Computed values

When K2Pu2SnS6 (C2/m, monoclinic) is calculated with r2SCAN+rVV10 shifted to the HSE06 gap, the nb(589 nm) is 2.14, the refractive index nearly perpendicular to (100) at a wavelength of 589 nm is 2.66 and the refractive index n for 589 nm light polarised at 7° to the c axis is 2.15.

When RbCuMoBr6 (C2, monoclinic) is calculated with r2SCAN+U+rVV10 shifted to the HSE06 gap, the 589 nm refractive index along an indicatrix axis inclined at 14° to a is 1.69, the refractive index n for 589 nm light polarised at 11° to the c axis is 1.92 and the nb(589 nm) is 2.10.